DFT results

TiN (titanium nitride) (space group Fm-3m), stretched along [111] with all other stress components relaxed to a constant 4 GPa hydrostatic pressure, stress and strain in excess of their hydrostatic values; DFT (r2SCAN) (remark: past the first instability in r2SCAN); transverse strain (perpendicular to the load and to [1-10], at 47.5% tensile strain): -5.3 %
Al on Pt's site in a stack of monoclinic HfO2(010) between Pt(111) electrodes, interface 1, electrode-side interfacial plane, coordination 1 O + 9 Pt, 9.4×10^13 cm^-2; DFT (r2SCAN) (remark: one site in one model; not checked against measurements); formation energy at the electrode's Fermi level (against fcc Al and fcc Pt): -3.25 eV
Al(C2H5)Cl* → Al(C2H5)* + Cl* on RhAl(110); non-spin-polarized r2SCAN+rVV10//rev-vdW-DF2 (remark: the same calculation in rev-vdW-DF2 missed its lab check; these minima needn't be the lowest); forward barrier from the local minimum just before the transition state: 0.040 eV; reverse barrier from the local minimum just after the transition state: 0.165 eV
NCCHO* → HCO* + CN* on Cu(111); harmonic transition-state theory on RPBE//rev-vdW-DF2; log10 of the backward rate constant in s⁻¹ (300 °C, per site at unit coverages): 4.2; log10 of the reaction probability per collision from the gas (300 °C): -14.0
β-Si3N4(0001) slab capped with 6.0 NH2/nm² and 6.0 NH/nm², etch step (*N)2(*NH)SiF + H2O(g) → (*N)2SiF(OH)···*NH2 (H2O adding across the Si-N back bond (to *NH); biaxially strained by -4%), 1.38 nm² supercell; r2SCAN+rVV10 (remark: not checked against measurements); adsorption energy before reaction (negative if bound): -0.46 eV; reaction energy (from the separated reactants to the product): 0.65 eV
thermal ALD of TiSi2 on Si-terminated C54-TiSi2(111) from Ti(N(CH3)2)2Cl2, then SiCl4, then H2, doses: 10 Pa for 2 s then 100 Pa for 10 s then 100 Pa for 10 s, with 5 s purges; a mean-field microkinetic model on optB88-vdW//rev-vdW-DF2 (worse than guessing on published processes) (remark: this model missed its lab check; growth from the precursor alone may be false; the model has no sink for the precursor's carbon, so any that stays limits growth; saturation is unsure, as dense layers rebuild the surface; no growth of TiSi2, with solid C favoured; that may be false, as this functional puts deposition too far uphill); net Si growth per cycle (200 °C): 0.00 atoms/nm²; net Ti growth per cycle (200 °C): 0.00 atoms/nm²
4H-SiC, P_{Si}-F_{C}, 4H, q = 0, C1 defect symmetry; DFT (r2SCAN); bond length F-Si (the shortest at the defect): 1.610 Å; mean distance from P to 3 C neighbours (for the defect's P): 1.857 Å; net spin moment: 0 μB
gaseous RhBr3, name: rhodium tribromide; ωB97X-D3(BJ) (remark: a ground state's spin is unsure); harmonic wavenumber (mode 1 of 6 in ascending order): 68 cm-1; harmonic wavenumber (mode 2 of 6 in ascending order): 68 cm-1; harmonic wavenumber (mode 3 of 6 in ascending order): 79 cm-1; harmonic wavenumber (mode 4 of 6 in ascending order): 298 cm-1; harmonic wavenumber (mode 5 of 6 in ascending order): 325 cm-1; harmonic wavenumber (mode 6 of 6 in ascending order): 325 cm-1
reaction Ir(acac)(CO)2* → Ir(CH3C(O)CC(CH3)O)(CO)2* + H* on Ir(111) precovered with 5.6 CO per nm², 1.61 nm² cell, acac: acetylacetonate; optB88-vdW//rev-vdW-DF2 (remark: this method puts whole depositions too far uphill); reaction energy (each species adsorbed separately): -0.29 eV
amorphous InGaZnO4, O atom (bonded to 2 Ga and 1 Zn; 2.81 Å from the defect) at an O vacancy holding one H (charge +1; as H on metal; the missing O was bonded to 1 In and 3 Ga; nearest metals Ga at 2.0 Å, Ga at 2.3 Å, Ga at 2.4 Å, In at 2.5 Å and Ga at 3.7 Å); HSE06 on r2SCAN geometries (remark: such values missed their lab check; a learned potential made the glass); quadrupole coupling C_Q of ¹⁷O: 5.57 MHz
Si(100)-(2×1), with one H on each dimer atom versus amorphous SiO2 with 4.1 OH per nm², initial uptake of tricarbonyl(trimethylenemethane)ruthenium with no inhibitor, precursor at 10 Pa; transition-state theory on optB88-vdW//r2SCAN+rVV10 (no better than guessing on published processes) (remark: r2SCAN+rVV10 missed its lab check on sticking probabilities; first steps on ideal surfaces, not a film's selectivity; one patch of a glass that a learned potential made; the limits are for a further step that takes 1 s or no time; the reference surface relaxed to a lower form; the slab has a lower form; this approach missed its lab check on selectivity; uptake on H-terminated Si is rough); lower limit of log10 of the uptake rate on H-terminated Si over that on SiO2 (250 °C): -9.2; lower limit of log10 of the uptake rate on H-terminated Si over that on SiO2 (350 °C): -7.7; upper limit of log10 of the uptake rate on H-terminated Si over that on SiO2 (250 °C): -7.0; upper limit of log10 of the uptake rate on H-terminated Si over that on SiO2 (350 °C): -3.8
amorphous In-Ga-Zn oxide (In:Ga:Zn = 3:1:2), Ga atom (bonded to 5 O; 3.82 Å from the defect) at an O vacancy holding one H (charge +1; as H on metal; the missing O was bonded to 3 In and 1 Zn; nearest metals Zn at 2.0 Å, In at 2.2 Å, In at 2.5 Å, In at 2.5 Å and In at 3.6 Å); LAK on r2SCAN geometries (remark: such values missed their lab check; a learned potential made the glass); quadrupole coupling C_Q of ⁷¹Ga: -13.7 MHz
cubic BAs (space group F-43m), N on As's site, charge -1, 1 unpaired electron, N relaxed off the site, no free-carrier scattering, 1e20 defects/cm³; PBEsol (partly with r2SCAN force constants) + T-matrix and Boltzmann transport (remark: the same calculation in r2SCAN missed its lab check on dopants that give free carriers; leaves out scattering by the defect's spin or reorientation; from a small supercell, whose images affect the defect strongly); mean phonon-defect scattering rate from the force-constant change alone (1.5 THz): 0.47 ns⁻¹; mean phonon-defect scattering rate from the force-constant change alone (2 THz): 1.7 ns⁻¹; mean phonon-defect scattering rate from the force-constant change alone (3 THz): 15 ns⁻¹; mean phonon-defect scattering rate from the force-constant change alone (4 THz): 73 ns⁻¹; mean phonon-defect scattering rate from the force-constant change alone (6 THz): 54 ns⁻¹; mean phonon-defect scattering rate from the force-constant change alone (8 THz): 57 ns⁻¹
Co atom occupying the N lattice site of a freestanding h-BN single layer; r2SCAN+rVV10; most stable charge with Fermi level in mid gap: 0.00 e
Pca2₁ Hf0.5Zr0.5O2 with 6.25% Ce on the cation sites, (001) film, -2% biaxial strain, Hf15Zr15Ce2O64 SQS cell, single domain, axis 1 = long axis, axis 3 ∥ P (fluorite reference); DFT (PBEsol) (remark: not checked against measurements); elastic constant C11: 429 GPa; elastic constant C22: 388 GPa; elastic constant C33: 403 GPa; elastic constant C23: 150 GPa; elastic constant C13: 143 GPa; elastic constant C12: 194 GPa
clean (110) surface of tungsten, reaction C5HF6O2* + H2O → Hhfac + OH* at a full inhibitor layer of hexafluoroacetylacetone (enol) (bound by Hhfac → C5HO2F6* + ½ H2; 2.0 per nm²), cell footprint 1.48 nm², gas pressure set to 10 Pa; transition-state theory on rev-vdW-DF2//r2SCAN+rVV10 (remark: r2SCAN+rVV10 missed its lab check on layers' densities and losses); log10 of the net rate per site in s⁻¹, ignoring competing reactions (150 °C): -23.0; log10 of the net rate per site in s⁻¹, ignoring competing reactions (250 °C): -17.0; log10 of the net rate per site in s⁻¹, ignoring competing reactions (350 °C): -13.0; log10 of the net rate per site in s⁻¹, ignoring competing reactions (450 °C): -10.1
bare (010) face of beta-Ga2O3, F atom (in C5HF6O2; bonded to C; F-C 1.33 Å; one of 3 alike) of reacted hexafluoroacetylacetone (enol) (split into C5HF6O2 (on Ga and O) and H (on O)), at a coverage of 0.73/nm²; r2SCAN ΔSCF on r2SCAN+rVV10 geometries (remark: its lab check passed, but had no case like this; the surface is metastable, as it has a lower form; other products may be lower); core-level F 1s binding energy (from the vacuum level of the adsorbate-free surface, calibrated to one measured line): 694.24 eV
amorphous oxide with a metal composition of In:Ga:Zn = 1:3:6, Ga atom (bonded to 4 O; 3.97 Å from the defect) at an O vacancy holding one H (charge -1; as H on metal; the missing O was bonded to 1 Ga and 2 Zn; nearest metals Ga at 1.5 Å, Zn at 1.7 Å, Zn at 1.8 Å, Zn at 2.7 Å and Ga at 3.3 Å); DFT (r2SCAN) (remark: not checked against measurements; a learned potential made the glass; metals trap two of the electrons, and in HSE06 such forms are almost never as stable as charge +1; without the cell's charged background, about 0.2 eV higher per unit of positive charge; with the core hole its sign may differ); initial-state Ga 1s binding-energy shift (relative to its element's mean in the defect-free film): 0.24 eV; initial-state Ga 1s binding-energy shift (relative to the same atom without the defect): -0.13 eV
clean germanium (001) 2×1 surface under an equibiaxial in-plane strain of +1.5%, reaction SiH2Cl2(g) → SiHCl2* + H* (dissociative adsorption) at the two atoms of one dimer (bare Ge and bare Ge), surface cell area 2.64 nm²; r2SCAN+rVV10; length of the new Si-Ge bond in the product: 2.36 Å; length of the new H-Ge bond in the product: 1.54 Å
gaseous Se(SiMe3)Cl, name: chloro(trimethylsilyl)selenium; ωB97M-V//ωB97X-D3(BJ); Se 4p share of the extra electron's orbital in the relaxed anion: 62 %; Cl 3p share of the extra electron's orbital in the relaxed anion: 31 %; root-mean-square radius of the extra electron's orbital in the relaxed anion: 2.0 Å
CaRh6As4 (space group P-6m2), r2SCAN structure; PBEsol + Boltzmann transport with a constant mean free path (remark: not checked against measurements); transverse orbital magnetoresistance Δρ/ρ (averaged over three axes, with field times mean free path at 100 T nm): 1.4 %; transverse orbital magnetoresistance Δρ/ρ (averaged over three axes, with field times mean free path at 1000 T nm): 42 %; longitudinal orbital magnetoresistance Δρ/ρ (averaged over three axes, with field times mean free path at 100 T nm): 0.85 %; longitudinal orbital magnetoresistance Δρ/ρ (averaged over three axes, with field times mean free path at 1000 T nm): 17 %
the reaction Rh(Me-amd)(CO)2(g) + NH3(g) → Rh(s) + 3 HCN(g) + 2 CO(g) + 5/2 H2(g) + CH4(g), Me-amd: N,N'-dimethylacetamidinate; ωB97M(2) with measured sublimation enthalpies (remark: the same calculation in ωB97M-V missed its lab check); reaction enthalpy at 298 K: 4.14 eV
W on Se's site beside a vacancy of Se in the same plane in free-standing monolayer 2H-WSe2; rev-vdW-DF2 (remark: such values missed their lab check); transition level above valence band (0/-1): 1.38 eV; transition level below conduction band (0/-1): 0.21 eV; transition level relative to the vacuum level (0/-1): -3.93 eV
Au2Al intermetallic (space group Pnma), r2SCAN-optimized geometry with lattice parameters b < a < c; hybrid DFT (HSE06); mean Fermi velocity: 11.9 ×10⁵ m/s